Calculated properties

With DFT (PBE), we obtain for the (11$\bar{2}$0) facet of GaAl$_{2}$As$_{3}$ (P3m1, no. 156) (10.0 Å film) an electron affinity χ of 4.4 eV. With DFT (PBE), we obtain for the (110) facet of zinc-blende gallium arsenide (F$\bar{4}$3m, no. 216) (10.2 Å film) an electron affinity χ of 4.1 eV. As measured, it has an electron affinity of 4.07 eV (single crystal, (110) face, photoelectric threshold minus gap). Calculations on the (11$\bar{2}$0) facet of InGaN$_{2}$ (P3m1, no. 156) (10.1 Å film) with DFT (PBEsol) yield an electron affinity χ of 4.7 eV. Calculations on the (100) surface of BiTaTe4 (Pmn21) (5.8 Å film) with DFT (PBEsol) yield an electron affinity χ of 4.5 eV.